K2Ac2NpS6 in #12 by r2SCAN+rVV10 shifted to the HSE06 gap => refractive index at 589 nm (perpendicular to the ab plane) 2.01, refractive index at 589 nm (along a) 2.19, refractive index at 589 nm (along b) 2.19
Ba3WO5Br2 in #63 by r2SCAN shifted to the HSE06 gap => refractive index at 589 nm (along a) 1.91, refractive index at 589 nm (along b) 1.88, refractive index at 589 nm (along c) 1.92
Cs2Cu2TiSe4 in #132 by r2SCAN+rVV10 shifted to the HSE06 gap => refractive index at 589 nm (across c) 2.68, refractive index at 589 nm (along c) 2.43
CdBeS2 in #115 by r2SCAN shifted to the HSE06 gap => refractive index at 589 nm (across c) 2.35, refractive index at 589 nm (along c) 2.45
Lu2Cu2O2SeS in #99 by r2SCAN shifted to the HSE06 gap => refractive index at 589 nm (across c) 2.81, refractive index at 589 nm (along c) 2.65
Na2Ag2NiCl6 in #12 by r2SCAN+U+rVV10 shifted to the HSE06 gap => refractive index at 589 nm (at 26° from a) 1.85, refractive index at 589 nm (along b) 1.91, refractive index at 589 nm (at 46° from c) 1.92
Rb3K4O2I3 in Immm by r2SCAN+rVV10 shifted to the HSE06 gap => refractive index at 589 nm (along a) 1.76, refractive index at 589 nm (along b) 1.82, refractive index at 589 nm (along c) 1.78
Na3In(PO4)2 in #12 by r2SCAN shifted to the HSE06 gap => refractive index at 589 nm (at 32° from c) 1.62, refractive index at 589 nm (along b) 1.62, refractive index at 589 nm (at 32° from a) 1.64
C12H23Al2NO in #2 by r2SCAN+rVV10 shifted to the HSE06 gap => refractive index at 589 nm (at 36° from a) 1.56, refractive index at 589 nm (at 20° from c) 1.70, refractive index at 589 nm (at 23° from b) 1.76
In2SiS3 in #2 by r2SCAN+rVV10 shifted to the HSE06 gap => refractive index at 589 nm (at 33° from a) 3.06, refractive index at 589 nm (at 39° from c) 3.25, refractive index at 589 nm (at 52° from c) 3.90
RbSH in #11 by r2SCAN+rVV10 shifted to the HSE06 gap => refractive index at 589 nm (at 24° from a) 1.72, refractive index at 589 nm (at 12° from c) 1.72, refractive index at 589 nm (along b) 1.73
MnP2S6 in #15 by r2SCAN shifted to the HSE06 gap => refractive index at 589 nm (at 24° from c) 2.46, refractive index at 589 nm (along b) 2.55, refractive index at 589 nm (at 51° from a) 2.59
BaBe2SnCl8 in R-3 by r2SCAN+rVV10 shifted to the HSE06 gap => refractive index at 589 nm (across c) 1.94, refractive index at 589 nm (along c) 1.95
Sr(SCN)2 in C2/c by r2SCAN shifted to the HSE06 gap => refractive index at 589 nm (at 33° from c) 1.67, refractive index at 589 nm (at 33° from a) 2.02, refractive index at 589 nm (along b) 2.18
Y6SeO12 in #148 by r2SCAN shifted to the HSE06 gap => refractive index at 589 nm (across c) 1.97, refractive index at 589 nm (along c) 1.96
Na3LiCoTeO6 in #5 by r2SCAN+U shifted to the HSE06 gap => refractive index at 589 nm (perpendicular to the ab plane) 1.78, refractive index at 589 nm (along b) 1.84, refractive index at 589 nm (along a) 1.84
3R delafossite YCuO2 by r2SCAN shifted to the HSE06 gap => refractive index at 589 nm (across c) 2.19, refractive index at 589 nm (along c) 2.01
HfZrSi2O8 in #119 by r2SCAN shifted to the HSE06 gap => refractive index at 589 nm (across c) 1.88, refractive index at 589 nm (along c) 1.94
Na3LiFeH6 in R-3m by r2SCAN shifted to the HSE06 gap => refractive index at 589 nm (across c) 1.74, refractive index at 589 nm (along c) 1.76
SrIn2Se2S2 in #66 by r2SCAN+rVV10 shifted to the HSE06 gap => refractive index at 589 nm (along a) 2.72, refractive index at 589 nm (along b) 2.41, refractive index at 589 nm (along c) 2.54
Bi3TeBr7 in P3m1 by r2SCAN+rVV10 shifted to the HSE06 gap => refractive index at 589 nm (across c) 2.75, refractive index at 589 nm (along c) 2.63
Zn5Te4S in #44 by r2SCAN+rVV10 shifted to the HSE06 gap => refractive index at 589 nm (along a) 2.93, refractive index at 589 nm (along b) 2.95, refractive index at 589 nm (along c) 2.94
Ba2PdUS6 in #12 by r2SCAN+rVV10 shifted to the HSE06 gap => refractive index at 589 nm (at 6° from c) 3.07, refractive index at 589 nm (along b) 3.80, refractive index at 589 nm (nearly perpendicular to the bc plane) 3.89
HfTiO4 in #109 by r2SCAN shifted to the HSE06 gap => refractive index at 589 nm (across c) 2.25, refractive index at 589 nm (along c) 2.39; vs experiment: HfTiO4 (orthorhombic, Pbcn): refractive index 2.2 (film, at 550 nm, annealed, XPS Hf:Ti 0.38:0.62), refractive index 2.08 (film, at 550 nm, as deposited, XPS Hf:Ti 0.48:0.52)